Simulation summary

With optB88-vdW//rev-vdW-DF2, we obtain for *C2H2 → *CHC + *H over Rh(100) (remark: not checked against measurements) a reaction energy for separately adsorbed reactants and products of 0.17 eV.
Calculations on the gas-phase dissociative electron attachment e⁻ + CrO2(NEtMe)2 → CrO(NEtMe)2⁻ + O with PBE0-D3(BJ)//ωB97X-D3(BJ) (remark: not checked against measurements; the double hybrid and the other functionals disagree) yield a reaction threshold energy from thermochemistry at 0 K of 3.30 eV.
With GGA-PBEsol, we obtain for polar orthorhombic (Pca21) Hf0.5Zr0.5O2 with Sc on 6.25% of the cation sites and H on 3.12% of the anion sites (stress-free, one quasi-random Hf15Zr15Sc2O62H2 cell, single domain, axis 1 the long one and 3 along the polarization as counted from fluorite) (remark: not checked against measurements) a piezoelectric charge coefficient (d33) of -1.9 pm/V, a piezoelectric charge coefficient (d31) of -2.2 pm/V, a piezoelectric charge coefficient (d32) of -2.5 pm/V, a piezoelectric charge coefficient (d15) of -2.7 pm/V, a piezoelectric charge coefficient (d24) of 7.8 pm/V and a d33,f with in-plane substrate clamping, along c of -3.47 pm/V.
Calculations on the reaction Al(CH3)3* → Al(CH3)2* + CH3* on Al-terminated γ-TiAl(110) precovered with 8.8 Cl per nm² (lateral cell area: 1.37 nm²) with rev-vdW-DF2 (remark: this method puts whole depositions too far uphill; the surface itself rearranges; the layer rearranges into a lower form than its reference; an adsorbed state may be short-lived; the layer has a lower arrangement that the search missed; the search may have missed a lower arrangement of the layer; may include a further rebuilding of the surface; the layer is metastable) yield a reaction energy for separately adsorbed reactants and products of -0.56 eV.
With B3LYP-D4/C-PCM with no outer waters, we obtain for aqueous [BaBr(H2O)7]⁺ (distorted dodecahedral, singlet) a bond length r(O-H) at the H bearing the most positive charge of 0.970 Å, a zero-point energy (ZPE) of 424.4 kJ mol⁻¹ and a barium coordination number (CN) of 8.
Calculations on the Ti_Mg–Ga_Mg center in rock salt MgO (charge -1, spin 1, about C2v symmetry, nucleus: O with 5 Mg at 2.05 to 2.15 Å and 1 Ga at 2.18 Å, 4.56 Å from the atom with the most spin, mean of 2 alike) with r²SCAN on HSE06 geometries (remark: in a test radical the isotropic part was over 25% off the all-electron value) yield a ¹⁷O isotropic hyperfine coupling constant of 7.76 MHz and a uniaxial hyperfine constant b of the oxygen-17 nucleus (A∥ = a + 2b) of 0.74 MHz.
Calculations on the 60 In atoms in non-crystalline In–Ga–Zn oxide with [In]:[Ga]:[Zn] = 10:1:1 (defect-free, melt-quenched sample 5) with r²SCAN (remark: such values missed their lab check, which had only other elements; a learned potential made the glass) yield an absolute indium-115 quadrupolar coupling C_Q averaged over all indium atoms of 197 MHz, an average absolute nuclear quadrupole coupling constant (C_Q) of ¹¹⁵In for the 31 sites with 5-fold oxygen coordination of 211 MHz and an average absolute nuclear quadrupole coupling constant (C_Q) of ¹¹⁵In for the 29 sites with 6-fold oxygen coordination of 182 MHz.
Calculations on CH3OH* → CH2OH* + H* on Ru(0001) precovered with 9.8 CO/nm² (lateral cell area: 1.02 nm²) with harmonic transition-state theory on rev-vdW-DF2 (remark: this method missed its lab check on clean surfaces' barriers) yield a decadic logarithm of the forward rate coefficient in s⁻¹ at 200 °C of 2.0, a decadic logarithm of the forward rate coefficient in s⁻¹ at 300 °C of 3.8, a decadic logarithm of the forward rate coefficient in s⁻¹ at 400 °C of 5.1 and a log10 of the reverse reaction rate per site in s⁻¹ at unit coverages and 300 °C of 4.6.
Calculations on a surface Al atom (bonded to 9 Al, and to Si of the adsorbate; 0.2 Å above the adsorbate-free surface's top heavy atom) beside the adsorbed product of the step SiH3(NiPr2) → SiH3* + NiPr2* on clean Al(111) (adsorbed at an areal density of 0.91/nm²) with PBEsol ΔSCF on r²SCAN+rVV10 geometries (remark: its lab check passed, but had no case like this; the product may have lower forms) yield an Al 2p3/2 binding energy (referenced to the Fermi level, calibrated to one measured line) of 72.57 eV and an EB(Al 2p3/2) − EB(substrate Al 2p3/2) of -0.08 eV.
Calculations on the reaction CH* → C* + H* on Si-terminated tetragonal WSi2(112) precovered with 12.1 O per nm² (lateral cell area: 1.24 nm²) with harmonic transition-state theory on RPBE//rev-vdW-DF2 (remark: the surface itself rearranges; the layer rearranges into a higher form than its reference, and a lower one may exist; may include a further rebuilding of the surface) yield a decadic logarithm of the forward rate coefficient in s⁻¹ at 200 °C of 5.2, a decadic logarithm of the forward rate coefficient in s⁻¹ at 300 °C of 6.7, a decadic logarithm of the forward rate coefficient in s⁻¹ at 400 °C of 7.7 and a log10 of the reverse reaction rate per site in s⁻¹ at unit coverages and 300 °C of 11.0.
Calculations on a free-standing 0.57 nm diameter [010] nanowire of Ni2Si [No. 62] (longitudinal transport at 300 K, one 9-atom Ni6Si3 unit per period) with r²SCAN (remark: not checked against measurements; magnetic here, unlike the bulk, perhaps spuriously; functionals differ widely on its moments; another spin state competes) yield a fraction of bulk conductivity at the same constant scattering time of 0.927 and a majority-spin fraction of the ballistic conductance of 58 %.
Calculations on 4H-SiC (P63mc) with Tl on 6.25% of the C sites (3.0×10²¹ cm⁻³) (periodic array of neutral dopants, site beside 4 Si (hexagonal), at the undoped r2SCAN lattice, site symmetry 3m, no spin-orbit coupling) with LAK on r²SCAN geometries (remark: not checked against measurements; the structure may be peculiar to so small a cell; another form is close in energy, and other methods may prefer it) yield a computed mean energy of the third-lowest impurity band in the gap (above the valence band edge) of 2.72 eV, a computed bottom of the third-lowest impurity band in the gap (above the valence band edge) of 2.25 eV, a computed top of the third-lowest impurity band in the gap (above the valence band edge) of 3.44 eV, a filling of the third-lowest impurity band in the gap of 55 %, a share on Tl of the third-lowest impurity band in the gap of 30 % and a share on Tl's neighbors of the third-lowest impurity band in the gap of 26 %.
Calculations on Ar_i migration in RhAl [No. 221] with RPBE on rescaled r²SCAN geometries (remark: not checked against measurements; the small cell strains the interstitial, raising its energy; the small cell strains the saddle, raising its energy; a lower path may have been missed) yield a migration barrier for 3D diffusion without ZPE correction of 0.18 eV and a migration energy Em for three-dimensional diffusion including r2SCAN ZPE of 0.17 eV.
Calculations on the gas-phase formation of RuH2(O)F2 and HF from RuH(O)F3 and H2 by protonolysis with PBE0-D3(BJ)//ωB97X-D3(BJ) (remark: the same calculation in ωB97M-V missed its lab check on transition metals' reaction enthalpies; a species has a lower, rearranged form) yield a 298 K reaction enthalpy of -51.9 kJ mol⁻¹.
With RPBE//rev-vdW-DF2, we obtain for the reaction Ti(CH3)2Cp2* → Ti(CH2)(CH3)Cp2* + H* on Si/Ti-terminated C54-TiSi2(131) (axes a < b < c) (remark: the barrier may be too low, as DFT didn't follow the whole path; the top lies below the separated reactants or products) a barrier height from the adsorbed reactant to the transition state of 0.96 eV and an apparent activation barrier, referenced to the gas-phase reactant of 0.51 eV.
With HSE, we obtain for Sr_Hf in ordered Hf0.5Zr0.5O2 [No. 7] (polar orthorhombic phase, Hf and Zr in alternate (001) planes, charge -1, spin 1/2, about C1 symmetry, nucleus: Sr with 8 O at 2.32 to 3.06 Å, part of the defect, 2.34 Å from the atom with the most spin) (remark: this charge is never the stable one) an electric quadrupole coupling constant of strontium-87 of -57.2 MHz, an asymmetry parameter η of 0.69, a N↑ − N↓ in the atom's Voronoi cell of 0.021 electrons, an integrated s spin density inside the atomic PAW sphere of 0.008 electrons, a local p-channel spin population (PAW-sphere projection) of 0.013 electrons and a d-projected spin magnetization within the atom's PAW sphere of 0.013 electrons.